Calculated properties

| Crystal | Symmetry | Case | Functional | Remark | Transition level above the valence band top at a hydrostatic volume change of +1.5% (+2/+1) [eV] | Transition level above the valence band top at +2% biaxial strain in the (001) plane (+2/+1) [eV] | Transition level above the valence band top at -1% strain under uniaxial stress along [100] in the most favourable orientation (+2/+1) [eV] | Transition level above the valence band top at +1% strain under uniaxial stress along [100] in the most favourable orientation (+2/+1) [eV] |
|---|---|---|---|---|---|---|---|---|
| 4H-SiC | P6₃mc | defect pair of arsenic at the silicon position and nitrogen at the carbon position, global-minimum configuration found for each charge state | HSE06 hybrid DFT | the pair may not be bound; not checked against measurements | 1.716 | 1.440 | 1.701 | 1.664 |